Computed values

## ordered Hf0.5Zr0.5C [R-3m, rhombohedral], neutral missing hafnium atom, under +1% of biaxial strain in the (0001) plane ({111} on the underlying cubic axes), 32-atom cell, from the pure elements
PBEsol results
remark: doubtful: it includes the strain energy of another functional's geometry
formation enthalpy: 10.0 eV

## LaAu [Cmcm, orthorhombic], (010) surface, 11.4 Å film
revPBE results
vacuum work function: 1.8 eV

## Ir2ZnB2 [I4/mmm, tetragonal], (101) surface, 11.6 Å film
PBE results
surface energy: 2.1 J m-2

## Cd2HgCl6 [C2/m], sheet, 1 layer
PBE+D3(BJ) results
mean nearest-neighbor separation: 2.664 Å
z_max − z_min of the atomic positions: 2.966 Å
unit-cell parameter a: 3.867 Å
unit cell dimension b: 20.13 Å

## MgCdZn4O6 [Cm, monoclinic], neutral missing zinc atom (site 1 of 4), 36-atom cell
r2SCAN results
net spin magnetisation per cell: 1.995 μ_B
largest on-site spin moment: 0.281 μ_B

## Ti3SeS2 [Cm, monoclinic], (010) surface, 4.9 Å film
PBEsol results
electronic DOS in a window of about ±0.2 eV centered on the Fermi energy: 0.924 states/eV per atom

## monoclinic cobalt monogermanide [C2/m, monoclinic], (100) surface, 5.7 Å film
MACE-MPA-0 (machine-learned potential) results
surface energy: 1.7 J m-2

## rutile MgF2 [P42/mnm], Au substituting for Mg, 1 in 8
PBEsol results
net spin magnetisation per cell: 1 μ_B
largest on-site spin moment: 0.641 μ_B

## ordered Hf0.25Zr0.75Se0.5S1.5 [C2, monoclinic]
PBEsol results
remark: doubtful: it includes the strain energy of another functional's geometry
energy of mixing ΔE_mix (reference states: HfZr3S8 and HfZr3Se8, both in space group C222): 11.42 meV/atom

## WSiC2 [P3m1, trigonal], substitutional gallium impurity at the silicon site (site 2 of 2), 1 in 8
PBEsol results
electronic DOS in a window of about ±0.4 eV centered on the Fermi energy: 0.346 states/eV per atom

## HfTaTe4 [P2/m, monoclinic]
r2SCAN+D3(BJ) results
electronic DOS in a window of about ±0.4 eV centered on the Fermi energy: 0.469 states/eV per atom

## ordered In0.8Ga0.2P0.2As0.8 [I-4m2, tetragonal], (100) surface, 6.3 Å film
AM05 results
ionization energy: 4.8 eV

## WReO6 [P4/mmm, tetragonal], neutral missing oxygen atom (next to 2 W), 32-atom cell
PBE results
average nearest-neighbor outward relaxation at the defect site: 0.090 Å
max. displacement of host atoms: 0.148 Å

## Al5As4Sb [I-4], Sn substituting for Sb, 1 in 4
PBE results
unit-cell parameter a: 9.225 Å
c: 5.834 Å
⟨dNN⟩ (dopant site, 4-fold coordination): 2.646 Å
ΔV/V (per-atom volumes): 0.243 %

## VWCN [R3m], (11-20) surface, 9.1 Å film
r2SCAN results
remark: doubtful: it includes the strain energy of another functional's geometry
surface energy: 2.3 J m-2

## Ti2IrPdSi4 [Pm], neutral Pd vacancy, 32-atom cell, from the pure elements
PBE results
formation enthalpy: 1.3 eV